Within r²SCAN+rVV10, rhombohedral Rb3InAs2 (R-3m) (element: In) is found to have a main component Vzz of the indium EFG tensor of -35.59 10²¹ V/m², a field-gradient asymmetry (Vxx − Vyy)/Vzz at the In nucleus of 0.00, a ¹¹⁵In NQCC of 664.44 MHz and a resonance frequency of the uppermost ¹¹⁵In NQR line of 110.74 MHz. tetragonal RbInS2 (I4/mcm) (element: In) was studied in r²SCAN+rVV10, where its main component Vzz of the indium EFG tensor equals -6.65 10²¹ V/m², its field-gradient asymmetry (Vxx − Vyy)/Vzz at the In nucleus equals 0.00, its ¹¹⁵In NQCC equals 124.17 MHz and its resonance frequency of the uppermost ¹¹⁵In NQR line equals 20.70 MHz.